Calculated properties

Formula & Symmetry & Functional & Remark & Result \\
\hline
KNaPb7 & P3m1 & PET-OMAD-S (machine-learned potential) & doubtful: it relaxed to a cell whose proportions differ from the given one's by over 8% & modulus of rigidity (Hill average) 3.34 GPa; Young's modulus E in the Hill approximation 9.58 GPa; maximum phonon frequency at Γ (simulation cell) 92.38 cm^-1; mixing energy relative to K2Pb7 and Na2Pb7 in the P-3m1 structure -0.443 meV atom⁻¹ \\
A15 Nb3Pt & Pm-3n & GGA-PBE & - & modulus of rigidity (Hill average) 84.33 GPa; Young's modulus E in the Hill approximation 222.6 GPa; stiffness matrix element C11 380.7 GPa; stiffness matrix element C12 119.2 GPa; stiffness matrix element C44 62.40 GPa; Voigt-Reuss-Hill Poisson ratio ν_VRH 0.320 \\
rhombohedral MgAl3Si8 & R-3m, No. 166 & PET-OMat-S (machine-learned potential) & - & modulus of rigidity (Hill average) 29.13 GPa; Young's modulus E in the Hill approximation 76.47 GPa; stiffness matrix element C11 122.0 GPa; stiffness matrix element C12 51.82 GPa; stiffness matrix element C13 42.32 GPa; stiffness matrix element C33 99.97 GPa \\
Ge3SiO8 & P2/m & r²SCAN & - & modulus of rigidity (Hill average) 164.0 GPa; Young's modulus E in the Hill approximation 408.0 GPa; Voigt-Reuss-Hill Poisson ratio ν_VRH 0.244; longitudinal acoustic velocity (polycrystalline average) 9.136 km s⁻¹; transverse sound velocity vt of the polycrystalline aggregate 5.316 km s⁻¹; Debye characteristic temperature from elastic data 846.7 K \\
monoclinic yttrium orthoniobate & P2/c, No. 13 & MACE-MPA-0 (machine-learned potential) & - & modulus of rigidity (Hill average) 59.61 GPa; Young's modulus E in the Hill approximation 157.0 GPa; Voigt-Reuss-Hill Poisson ratio ν_VRH 0.317; longitudinal acoustic velocity (polycrystalline average) 6.446 km s⁻¹; transverse sound velocity vt of the polycrystalline aggregate 3.340 km s⁻¹; Debye characteristic temperature from elastic data 476.7 K \\
orthorhombic In2SiGeO7 & Imma, No. 74 & SevenNet-0+D3(BJ) (machine-learned potential) & - & modulus of rigidity (Hill average) 81.72 GPa; Young's modulus E in the Hill approximation 217.9 GPa; maximum phonon frequency at Γ (simulation cell) 843.7 cm^-1; Voigt-Reuss-Hill Poisson ratio ν_VRH 0.334; longitudinal acoustic velocity (polycrystalline average) 7.092 km s⁻¹; transverse sound velocity vt of the polycrystalline aggregate 3.544 km s⁻¹ \\
Ti4NbRuC3N3 & Pm & PET-MAD-S 1.6 (machine-learned potential) & - & modulus of rigidity (Hill average) 141.1 GPa; Young's modulus E in the Hill approximation 354.7 GPa; maximum phonon frequency at Γ (simulation cell) 711.2 cm^-1; mixing energy relative to Ti4Nb2C3N3 and Ti4Ru2C3N3 in the Pm structure -23.80 meV atom⁻¹; Voigt-Reuss-Hill Poisson ratio ν_VRH 0.257; longitudinal acoustic velocity (polycrystalline average) 8.256 km s⁻¹ \\
monoclinic Sc3In2GaN6 & C2/m, No. 12 & MACE-MPA-0+D3(BJ) (machine-learned potential) & - & modulus of rigidity (Hill average) 119.8 GPa; Young's modulus E in the Hill approximation 298.8 GPa; maximum phonon frequency at Γ (simulation cell) 556.5 cm^-1; mixing energy relative to ScGaN2 and ScInN2 in the P4/mmm structure 1.936 meV atom⁻¹ \\
orthorhombic Cu6SbAsSe8 & Amm2, No. 38 & MACE-MPA-0 (machine-learned potential) & - & modulus of rigidity (Hill average) 15.41 GPa; Young's modulus E in the Hill approximation 42.20 GPa; maximum phonon frequency at Γ (simulation cell) 201.2 cm^-1; mixing energy relative to Cu3SbSe4 and Cu3AsSe4 in the I-42m structure 1.956 meV atom⁻¹; Voigt-Reuss-Hill Poisson ratio ν_VRH 0.369; longitudinal acoustic velocity (polycrystalline average) 3.684 km s⁻¹ \\
tetragonal Ti2RuAl3 & I-4m2, No. 119 & MACE-MPA-0 (machine-learned potential) & - & modulus of rigidity (Hill average) 65.32 GPa; Young's modulus E in the Hill approximation 166.6 GPa; stiffness matrix element C11 192.2 GPa; stiffness matrix element C12 80.96 GPa; stiffness matrix element C13 102.8 GPa; stiffness matrix element C33 155.2 GPa \\
tetragonal ScGaN2 & P4/mmm, No. 123 & GGA-PBE & - & modulus of rigidity (Hill average) 130.5 GPa; Young's modulus E in the Hill approximation 318.9 GPa; stiffness matrix element C11 399.0 GPa; stiffness matrix element C12 54.55 GPa; stiffness matrix element C13 125.6 GPa; stiffness matrix element C33 308.0 GPa \\
tetragonal Sr2CdSi2O7 & P-421m, No. 113 & SevenNet-l3i5 (machine-learned potential) & - & modulus of rigidity (Hill average) 28.45 GPa; Young's modulus E in the Hill approximation 75.44 GPa; stiffness matrix element C11 121.4 GPa; stiffness matrix element C12 70.84 GPa; stiffness matrix element C13 43.77 GPa; stiffness matrix element C33 100.8 GPa \\
rhombohedral CdMnSe2 & R3m, No. 160 & GGA-PBE & - & modulus of rigidity (Hill average) 14.42 GPa; Young's modulus E in the Hill approximation 39.27 GPa; stiffness matrix element C11 71.53 GPa; stiffness matrix element C12 39.07 GPa; stiffness matrix element C13 33.15 GPa; stiffness matrix element C33 73.16 GPa \\
Fe2NiAl3 & P-3m1 & GGA-PBEsol & - & modulus of rigidity (Hill average) 125.0 GPa; Young's modulus E in the Hill approximation 307.1 GPa; maximum phonon frequency at Γ (simulation cell) 377.1 cm^-1; isotropically averaged Drude plasma energy 4.045 eV; ab-plane unscreened plasma frequency 4.214 eV; ħω_p,c 3.683 eV \\
ScCu3In2O6 & C2/m & MACE-MPA-0 (machine-learned potential) & - & modulus of rigidity (Hill average) 33.70 GPa; Young's modulus E in the Hill approximation 92.43 GPa \\
orthorhombic Sn3SiO8 & Immm, No. 71 & MACE-MPA-0+D3(BJ) (machine-learned potential) & - & modulus of rigidity (Hill average) 89.09 GPa; Young's modulus E in the Hill approximation 232.9 GPa; maximum phonon frequency at Γ (simulation cell) 792.9 cm^-1; mixing energy relative to SnO2 and SiO2 in the P42/mnm structure 82.56 meV atom⁻¹; Voigt-Reuss-Hill Poisson ratio ν_VRH 0.307; longitudinal acoustic velocity (polycrystalline average) 7.105 km s⁻¹ \\
zinc-blende GeC & F-43m & GFN1-xTB (tight binding) & - & modulus of rigidity (Hill average) 108.5 GPa; Young's modulus E in the Hill approximation 265.1 GPa; stiffness matrix element C11 265.8 GPa; stiffness matrix element C12 105.2 GPa; stiffness matrix element C44 132.7 GPa; Voigt-Reuss-Hill Poisson ratio ν_VRH 0.222 \\
monoclinic Ga3AlN4 & Pm, No. 6 & GFN1-xTB (tight binding) & - & modulus of rigidity (Hill average) 51.67 GPa; Young's modulus E in the Hill approximation 131.7 GPa; Voigt-Reuss-Hill Poisson ratio ν_VRH 0.275; empirically predicted hardness HV 7.802 GPa; longitudinal acoustic velocity (polycrystalline average) 5.925 km s⁻¹; transverse sound velocity vt of the polycrystalline aggregate 3.303 km s⁻¹ \\
monoclinic Al3As2P & Cc, No. 9 & PET-OMat-S (machine-learned potential) & - & modulus of rigidity (Hill average) 41.80 GPa; Young's modulus E in the Hill approximation 105.0 GPa; maximum phonon frequency at Γ (simulation cell) 408.6 cm^-1; mixing energy relative to AlP and AlAs in the F-43m structure 2.717 meV atom⁻¹; Voigt-Reuss-Hill Poisson ratio ν_VRH 0.256; empirically predicted hardness HV 6.312 GPa \\
Cd2Zn2Te3Se & Fmm2 & MACE-MPA-0+D3(BJ) (machine-learned potential) & - & modulus of rigidity (Hill average) 15.71 GPa; Young's modulus E in the Hill approximation 42.47 GPa; maximum phonon frequency at Γ (simulation cell) 193.1 cm^-1; mixing energy relative to CdZnTe2 and CdZnSe2 in the P-4m2 structure 5.619 meV atom⁻¹; Voigt-Reuss-Hill Poisson ratio ν_VRH 0.352; longitudinal acoustic velocity (polycrystalline average) 3.492 km s⁻¹ \\
PtPdNi2Si2Ge2 & Pm & MACE-MPA-0 (machine-learned potential) & - & modulus of rigidity (Hill average) 57.18 GPa; Young's modulus E in the Hill approximation 151.0 GPa; maximum phonon frequency at Γ (simulation cell) 354.9 cm^-1; mixing energy relative to PtPdNi2Ge4 and PtPdNi2Si4 in the Pm structure 10.25 meV atom⁻¹ \\
rhombohedral ZnGePAs & R3m, No. 160 & PET-MAD-S 1.6 (machine-learned potential) & - & modulus of rigidity (Hill average) 39.83 GPa; Young's modulus E in the Hill approximation 99.27 GPa; stiffness matrix element C11 134.9 GPa; stiffness matrix element C12 46.88 GPa; stiffness matrix element C13 26.13 GPa; stiffness matrix element C33 121.8 GPa \\
monoclinic CaPbHfTiO6 & Pm, No. 6 & GGA-PBEsol & - & modulus of rigidity (Hill average) 46.93 GPa; Young's modulus E in the Hill approximation 124.8 GPa; maximum phonon frequency at Γ (simulation cell) 775.5 cm^-1; Voigt-Reuss-Hill Poisson ratio ν_VRH 0.330; longitudinal acoustic velocity (polycrystalline average) 5.038 km s⁻¹; transverse sound velocity vt of the polycrystalline aggregate 2.540 km s⁻¹ \\
rhombohedral Sc2AlGaO6 & R3, No. 146 & GGA-PBEsol & - & modulus of rigidity (Hill average) 87.45 GPa; Young's modulus E in the Hill approximation 227.3 GPa; maximum phonon frequency at Γ (simulation cell) 664.9 cm^-1; mixing energy relative to ScAlO3 and ScGaO3 in the R3c structure 4.624 meV atom⁻¹; Voigt-Reuss-Hill Poisson ratio ν_VRH 0.300; longitudinal acoustic velocity (polycrystalline average) 8.151 km s⁻¹ \\